Computed values

| crystal | symmetry | case | method | result |
|---|---|---|---|---|
| Ca2Ni3Sn | R-3m | - | r2SCAN | resistivity times mean free path, ρλ (along c) 8.563 10⁻¹⁶ Ω m² |
| ordered In0.5Al0.5P | P-4m2 | under biaxial strain of +3% in the (100) plane, other dimensions fixed | r2SCAN | energy relative to the unstrained cell 23.02 meV/atom; mean in-plane stress, positive in tension 5.019 GPa |